We ran r²SCAN on a (001)-cut slab of Cu<sub>2</sub>Al (~8 Å thick ({0001} of the parent hexagonal lattice), outermost Al replaced by Ti) and found that its density of states within about 0.2 eV of the Fermi level is 0.497 states/eV per atom.
When a (100)-cut slab of Ni<sub>2</sub>AuZn (around 8 Å in thickness, indices relative to the ordered structure's axes, outermost Au exchanged for Cu) is calculated with HSE12s (remark: doubtful: the cells may be in different spin or electronic states, so their differences needn't come from the stated change), the density of states within about 0.2 eV of the Fermi level is 0.257 states/eV per atom.
When the TaVB<sub>4</sub> (11-20) surface (P6/mmm, hexagonal) (4.6-Å-thick slab) is calculated with r2SCAN+D3(BJ)-ATM+SOC, the density of states within about 0.2 eV of the Fermi level is 0.394 states/eV per atom.
We ran r²SCAN on MnFe2PdNi2 (P4/mmm) and found that its density of states within about 0.2 eV of the Fermi level is 0.605 states/eV per atom, its spin polarisation near the Fermi level is -57.18 % and its largest spin moment on one atom is 3.708 μB.
We ran rev-vdW-DF2 on HfZrCoAs (P2<sub>1</sub>/m, monoclinic) and found that its density of states within about 0.2 eV of the Fermi level is 0.754 states/eV per atom.
When a (100)-cut slab of Ni<sub>2</sub>InSn<sub>2</sub> (t<sub>film</sub> ≈ 9 Å, surface ∥ parent {100}_tet, Bi replacing the outermost Sn) is calculated with HISS+SOC (remark: doubtful), the density of states within about 0.2 eV of the Fermi level is 0.371 states/eV per atom.
We ran PBEsol on the VIr<sub>8</sub>Ni<sub>2</sub> (1 0 0) surface (C2/m, monoclinic) (19.5-Å-thick slab) and found that its density of states within about 0.2 eV of the Fermi level is 1.032 states/eV per atom.
When the (001) surface of MnGa12 (Im-3) (3.7 Å film) is calculated with HSE12s, the density of states within about 0.2 eV of the Fermi level is 0.400 states/eV per atom, the spin polarisation near the Fermi level is -8.82 % and the largest spin moment on one atom is 4.397 μB.
We ran MS-PBEl on the NbIrCo (10-10) surface (P6<sub>3</sub>/mmc, hexagonal) (10.9-Å-thick slab) and found that its density of states within about 0.2 eV of the Fermi level is 0.707 states/eV per atom.
When V2ZnN (P63/mmc) is calculated with HSE06, the density of states within about 0.2 eV of the Fermi level is 0.484 states/eV per atom.
When PuRu<sub>2</sub>Si<sub>2</sub> (I4/mmm, tetragonal) is calculated with HSE06, the density of states within about 0.2 eV of the Fermi level is 0.368 states/eV per atom, the spin polarisation near the Fermi level is -0.19 % and the largest spin moment on one atom is 4.849 μB.
When the Sc<sub>2</sub>GeS (10-10) surface (R-3m, rhombohedral) (6.4-Å-thick slab) is calculated with HISS+SOC, the density of states within about 0.2 eV of the Fermi level is 0.381 states/eV per atom.
We ran PBEsol on the (10-10) surface of TiPd7Cu4 (P-3m1) (3.7 Å film) and found that its density of states within about 0.2 eV of the Fermi level is 0.796 states/eV per atom.
We ran r2SCAN+SOC on the TaTi<sub>2</sub>Si<sub>3</sub> (1 0 0) surface (P2/m, monoclinic) (11.2-Å-thick slab) (remark: doubtful) and found that its density of states within about 0.2 eV of the Fermi level is 0.585 states/eV per atom.
When Mg<sub>2</sub>TaPt<sub>3</sub> (P4/mmm, tetragonal) is calculated with r²SCAN, the density of states within about 0.2 eV of the Fermi level is 0.398 states/eV per atom.
We ran r²SCAN on the (100) surface of Mg5LaY2 (I4/mmm) (10.6 Å film) and found that its density of states within about 0.2 eV of the Fermi level is 1.077 states/eV per atom.
When the La<sub>6</sub>NO<sub>5</sub> (0 1 0) surface (C2/m, monoclinic) (5.4-Å-thick slab) is calculated with HSE06, the density of states within about 0.2 eV of the Fermi level is 0.665 states/eV per atom.
We ran rMS-RPBEl on the PtNi<sub>4</sub> (1 1 0) surface (I4/m, tetragonal) (4.0-Å-thick slab) and found that its density of states within about 0.2 eV of the Fermi level is 1.239 states/eV per atom, its spin polarisation near the Fermi level is -58.37 % and its largest spin moment on one atom is 0.956 μB.
When the Al<sub>5</sub>S<sub>8</sub> (0 0 1) surface (F-43m, cubic) (4.9-Å-thick slab) is calculated with HSE06, the density of states within about 0.2 eV of the Fermi level is 0.341 states/eV per atom.
We ran HSE06 on the CrCu<sub>8</sub> (0 0 1) surface (I4/mmm, tetragonal) (7.3-Å-thick slab) and found that its density of states within about 0.2 eV of the Fermi level is 0.265 states/eV per atom, its spin polarisation near the Fermi level is -3.23 % and its largest spin moment on one atom is 4.122 μB.
When a (100) film of NbW8 (about 10 Å thick) is calculated with HSE06, the density of states within about 0.2 eV of the Fermi level is 0.461 states/eV per atom.
When the (100) surface of Sn2Ge3C (Imm2) (5.8 Å film) is calculated with LDA, the density of states within about 0.2 eV of the Fermi level is 0.315 states/eV per atom.
We ran PBEsol on the WMo<sub>10</sub> (1 0 0) surface (C2/m, monoclinic) (9.5-Å-thick slab) and found that its density of states within about 0.2 eV of the Fermi level is 0.827 states/eV per atom.
When the (001) surface of Sc4BBi2 (I4/mmm) (7.5 Å film) is calculated with LDA, the density of states within about 0.2 eV of the Fermi level is 0.807 states/eV per atom.
When Rb<sub>4</sub>NiO<sub>4</sub> (C2/m, monoclinic) is calculated with vdW-DF, the density of states within about 0.2 eV of the Fermi level is 0.908 states/eV per atom, the spin polarisation near the Fermi level is -99.02 % and the largest spin moment on one atom is 0.856 μB.
We ran HSE12 on the Y<sub>3</sub>RhIn<sub>2</sub>Al<sub>3</sub> (10-10) surface (P-62m, hexagonal) (12.3-Å-thick slab) and found that its density of states within about 0.2 eV of the Fermi level is 0.536 states/eV per atom.
We ran PBEsol on a (101)-cut slab of CoAu<sub>5</sub> (parent-cubic {331} orientation, thickness of about 11 Å, with replacement of the outermost gold by silver) and found that its density of states within about 0.2 eV of the Fermi level is 0.689 states/eV per atom, its spin polarisation near the Fermi level is -50.61 % and its largest spin moment on one atom is 1.859 μB.
We ran PBEsol on a (0001) film of Ag3Sn (about 7 Å thick, with In for the outermost Sn) (remark: doubtful) and found that its density of states within about 0.2 eV of the Fermi level is 0.525 states/eV per atom.
When the Ca<sub>2</sub>Cu<sub>3</sub>Ga (10-10) surface (P6<sub>3</sub>/mmc, hexagonal) (13.8-Å-thick slab) is calculated with r²SCAN, the density of states within about 0.2 eV of the Fermi level is 0.439 states/eV per atom.
We ran PBEsol on a (100)-cut slab of YNiSiN (around 7 Å in thickness, indices relative to the ordered structure's axes, outermost Ni exchanged for Fe) and found that its density of states within about 0.2 eV of the Fermi level is 0.563 states/eV per atom, its spin polarisation near the Fermi level is -13.14 % and its largest spin moment on one atom is 1.752 μB.
We ran PBEsol on the (100) surface of Sc2RuZn4 (P4/nmm) (16.7 Å film) and found that its density of states within about 0.2 eV of the Fermi level is 0.307 states/eV per atom.
When the InGa<sub>3</sub>AsSb<sub>3</sub> (0 1 0) surface (Cm, monoclinic) (8.3-Å-thick slab) is calculated with PBEsol (remark: doubtful), the density of states within about 0.2 eV of the Fermi level is 0.319 states/eV per atom.